r²SCAN gives Tl4MnRu3O14 in R-3m a K0 of 172 GPa. r²SCAN predicts that CsTi6Ru8Os8Al8As2 in P4/mmm has a K0 of 121 GPa. r²SCAN gives a Pt14ZnGe(02-21) slab in R3m an E_surf of 1.6 J/m^2. G₀W₀@r2SCAN (with r2SCAN's spin-orbit coupling added) predicts that Mg2SnTe2I2 in R-3m has a theoretical lowest direct energy gap at the G0W0 level including spin–orbit interaction of 2.16 eV and a theoretical direct QP gap minus fundamental QP gap (G_0W_0, SOC included) of 0.74 eV. r2SCAN+U predicts that W9PoO28(O2) in P-1 has a mass per unit volume of 7.30 g cm⁻³ and a formation energy ΔEcp relative to the most competing phases of 74 meV atom⁻¹. r2SCAN+rVV10 gives Bi8S3 in R-3m a net magnetization of 0.0 μ_B/atom. r²SCAN gives Y4Pa3As7 in I4/mmm a modulus of rigidity of 58 GPa and a Young's modulus of 143 GPa. HSE06 gives LaBiO4 in P21/c a theoretical smallest direct band-gap energy Eg,dir of 2.20 eV. r²SCAN predicts that Lu2Nb3N in P4/nmm has an E_f of -0.6 eV atom⁻¹. r2SCAN+rVV10 predicts that a Ca15Mg6Sb4As2S12(0001) slab in P3 (remark: may be polar) has an E_surf of 0.8 J/m^2. r2SCAN+U gives a Ca4Fe14O25(10-14) slab in R32 an E_surf of 1.3 J/m^2. r²SCAN predicts that HfSiO4 in I41/amd (element: Hf) has a mean screening shift of the Hf 4f7/2 core level of 2.15 eV.